With DFT (PBEsol), we obtain for Cs2K2ZnP2 (R-3m) (biaxial ε_∥ = +0.75%, (11-20) plane) an energy relative to the unstrained cell of 0.422 meV/atom and a mean in-plane stress, positive in tension of 0.239 GPa.

Calculations on CdZn6S7 (R3m) (+1.8% shear strain between [11-20] and [0001]) with DFT (PBEsol) yield an energy relative to the unstrained cell of 0.532 meV/atom and a shear stress of 0.475 GPa.

Calculations on ordered GaTe0.5S0.5 (P6_3mc) (+2.4% biaxial strain in (0001), no Poisson relaxation) with PBEsol+D3(BJ) yield an energy relative to the unstrained cell of 9.195 meV/atom and a mean in-plane stress, positive in tension of 2.351 GPa.

Calculations on InGaN2 (R3m) (-1% biaxial strain in the (0001) plane) with PET-OMAD-S (machine-learned potential) yield an energy relative to the unstrained cell of 2.635 meV/atom and a mean in-plane stress, positive in tension of -3.119 GPa.

Calculations on SrPt2Zn3 (P6/mmm) (applied [11-20]–[1-100] shear of +3.38%) with PET-MAD-S 1.6 (machine-learned potential) yield an energy relative to the unstrained cell of 2.603 meV/atom and a shear stress of 1.312 GPa.

With rigid-ion Morse (force field), we obtain for anatase-type ZrO2 (biaxial ε_∥ = +2.4%, (110) plane) an energy relative to the unstrained cell of 10.48 meV/atom and a mean in-plane stress, positive in tension of 4.860 GPa.

With r2SCAN meta-GGA, we obtain for L12 VPd3 (biaxial ε_∥ = +1.6%, (111) plane) (remark: not the ground state; doubtful) an energy relative to the unstrained cell of 8.259 meV/atom.

Calculations on YSH (P-6m2) (biaxial ε_∥ = +0.8%, (11-20) plane) with PET-OMat-S (machine-learned potential) yield an energy relative to the unstrained cell of 1.142 meV/atom and a mean in-plane stress, positive in tension of 1.462 GPa.

With r2SCAN meta-GGA, we obtain for scheelite ZrGeO4 (biaxial ε_∥ = +3%, (001) plane) an energy relative to the unstrained cell of 26.33 meV/atom and a mean in-plane stress, positive in tension of 12.84 GPa.

Calculations on rhombohedral WS2 (under uniaxial strain of +2.4% in the [1-100] direction, other dimensions fixed) with rev-vdW-DF2 yield an energy relative to the unstrained cell of 7.211 meV/atom and a uniaxial stress, positive in tension of 5.416 GPa.

Calculations on L12 HfPt3 (Pm-3m) (biaxial ε_∥ = -0.75%, (001) plane) with SevenNet-0 (machine-learned potential) yield an energy relative to the unstrained cell of 1.334 meV/atom and a mean in-plane stress, positive in tension of -1.762 GPa.

With r2SCAN+D3(BJ), we obtain for cubic perovskite CsCaBr3 (under uniaxial strain of +1% in the [001] direction, other dimensions fixed) an energy relative to the unstrained cell of 0.502 meV/atom and a uniaxial stress, positive in tension of 0.507 GPa.